Computed values

1. SrPdAuZn (space group R3m): r2SCAN interband ε2 (0.5 eV) 74, interband ε2 (0.75 eV) 53, interband ε2 (1 eV) 41, interband ε2 (1.25 eV) 24, interband ε2 (1.5 eV) 11, interband ε2 (2 eV) 5.7
2. Sc2MgIn9 (space group P4/mmm): r2SCAN interband ε2 (0.5 eV) 111, interband ε2 (0.75 eV) 72, interband ε2 (1 eV) 57, interband ε2 (1.25 eV) 52, interband ε2 (1.5 eV) 45, interband ε2 (2 eV) 24
3. MgZrP2 (space group R-3m): r2SCAN interband ε2 (0.5 eV) 0.83, interband ε2 (0.75 eV) 0.32, interband ε2 (1 eV) 1.8, interband ε2 (1.25 eV) 11, interband ε2 (1.5 eV) 29, interband ε2 (2 eV) 14
4. HfTiMoAu (space group P4mm): r2SCAN interband ε2 (0.5 eV) 67, interband ε2 (0.75 eV) 31, interband ε2 (1 eV) 29, interband ε2 (1.25 eV) 26, interband ε2 (1.5 eV) 19, interband ε2 (2 eV) 23
5. Pd6Au2Zn (space group C2/m): r2SCAN interband ε2 (0.5 eV) 75, interband ε2 (0.75 eV) 57, interband ε2 (1 eV) 50, interband ε2 (1.25 eV) 38, interband ε2 (1.5 eV) 31, interband ε2 (2 eV) 19
6. Ba2Cr2OSe2F2 (space group I4/mmm): r2SCAN interband ε2 (0.5 eV) 0.02, interband ε2 (0.75 eV) 0.05, interband ε2 (1 eV) 0.04, interband ε2 (1.25 eV) 0.06, interband ε2 (1.5 eV) 0.18, interband ε2 (2 eV) 1.2
7. SrInAs (space group Pnma): r²SCAN+rVV10 interband ε2 (0.5 eV) 10, interband ε2 (0.75 eV) 6.5, interband ε2 (1 eV) 5.4, interband ε2 (1.25 eV) 4.0, interband ε2 (1.5 eV) 4.1, interband ε2 (2 eV) 12
8. AgRhSe4 (space group P2/m): r2SCAN interband ε2 (0.5 eV) 2.9, interband ε2 (0.75 eV) 15, interband ε2 (1 eV) 19, interband ε2 (1.25 eV) 23, interband ε2 (1.5 eV) 24, interband ε2 (2 eV) 17
9. Cu3Ag4 (space group I4/mmm): r2SCAN interband ε2 (0.5 eV) 44, interband ε2 (0.75 eV) 14, interband ε2 (1 eV) 4.8, interband ε2 (1.25 eV) 2.2, interband ε2 (1.5 eV) 1.2, interband ε2 (2 eV) 2.3
10. La4Rh2Pd (space group I-42d): r2SCAN interband ε2 (3 eV) 16, interband ε2 (5 eV) 7.7
11. MgNiB4 (space group Pbam): r2SCAN interband ε2 (3 eV) 12, interband ε2 (5 eV) 7.5
12. Pd3Sb (space group I4/mmm): r2SCAN interband ε2 (3 eV) 10, interband ε2 (5 eV) 7.4